compound	system	functional	remark	¹⁷O quadrupolar coupling constant C_Q [MHz]
amorphous form of InGaZnO4	O atom (bonded to 2 In and 1 Ga; 3.09 Å from the defect) at an O vacancy (charge 0; the missing O was bonded to 2 In and 1 Ga; nearest metals In at 1.4 Å, Ga at 1.7 Å, In at 2.2 Å, Ga at 3.7 Å and Ga at 3.7 Å)	LAK on r2SCAN geometries	such values missed their lab check; a learned potential made the glass	4.72